Q: What does r²SCAN give for niobia(001) surface [Pmmn]?
A: The surface energy is 0.65 J/m².

Task: estimate the GGA-PBEsol result for Al1 Li2 Pd2(001) surface [I4/mmm].
Answer: surface energy 0.36 J/m²

Q: What does HSE give for Ba2 F7 Tl1 [P212121]?
A: The calculated lowest direct bandgap is 5.69 eV.

Q: What does G0W0 from r2SCAN give for Ir2 K3 Te6 Y1 [C2/m] (start: r²SCAN)?
A: The minimum direct G0W0 band gap (r2SCAN starting point) is 1.78 eV and the offset of the smallest direct gap above the band gap in G0W0 starting from r2SCAN is 0.11 eV.

Q: What does r²SCAN give for Co3NiAlSi3 [R3]?
A: The ΔEf is -0.50 eV atom⁻¹.

Task: estimate the r²SCAN result for Ge1 O4 Pb1 [Pbcn].
Answer: compression modulus 179 GPa

Q: What does r²SCAN give for F1 Li7 O3 [P-3m1]?
A: The magnetic moment per atom is 0.00 μ_B/atom.

Task: estimate the DD-RSH-CAM with spin-orbit coupling result for Ca2 Mg1 Te3 [P63/mcm].
Answer: calculated band-gap energy 2.20 eV

Q: What does r2SCAN+rVV10 give for Bi1 Rb1 Se3 Tl2 [P213]?
A: The atomic volume is 32.0 Å³/atom.

Task: estimate the G0W0 from r2SCAN result for Be(HCO3)2 [C2/c].
Answer: calculated electronic energy gap Eg in the G0W0 approximation 10.68 eV

Task: estimate the r2SCAN+U result for CaCuO2 [P4/mmm].
Answer: largest atomic magnetic moment 0.55 μB and magnetic polarization J 0.00 T
Measurements on it find an ordered moment of 0.51 μB (for Cu).

Q: What does r²SCAN give for C1 Cu4 Ni2 [P-3m1]?
A: The calculated density is 8.65 g/cm^3, the energy relative to the most stable decomposition products is 104 meV/atom, the E_coh per atom is 4.54 eV atom⁻¹ and the DOS at the Fermi level is 0.58 per eV per atom.

Task: estimate the r²SCAN result for Al1 Co1 Si1(111) surface [F-43m] (without spin polarization).
Answer: surface energy 1.67 J/m²

Q: What does HSE give for Ba1 Lu2 O4 [Cmcm]?
A: The calculated lowest direct bandgap is 4.47 eV, the calculated density is 8.67 g/cm^3 and the energy relative to the most stable decomposition products is 45 meV/atom.

Q: What does the study of doping limits (r2SCAN, against HSE06's band edges) give for γ-lithium orthothiophosphate?
A: The depth of the n-type pinning level below the bottom of the conduction band is 1.26 eV and the p-type pinning level E_pin − E_VBM is 0.57 eV.

Task: estimate the r2SCAN+rVV10 result for C4 Gd1 N8 Rb1 Si1 [I-4] (remark: the magnetic order is undecided).
Answer: magnetic moment per atom 0.47 μ_B/atom